First-principles data

the gas-phase reaction RuO4 + SiF(OH)(OSiH3)2 → RuO3(OSiF(OSiH3)2)(OH), second reactant: a molecular model of a silanol beside a fluoride; surface modeled: silica by transition-state theory with Eckart tunneling on ωB97M-V//ωB97X-D3(BJ) (remark: not checked against measurements) → decadic logarithm of the reaction rate constant in cm³ per molecule per second at 100 °C in the high-pressure limit -31.8, decadic logarithm of the reaction rate constant in cm³ per molecule per second at 200 °C in the high-pressure limit -28.4, decadic logarithm of the reaction rate constant in cm³ per molecule per second at 300 °C in the high-pressure limit -26.2, decadic logarithm of the reaction rate constant in cm³ per molecule per second at 400 °C in the high-pressure limit -24.6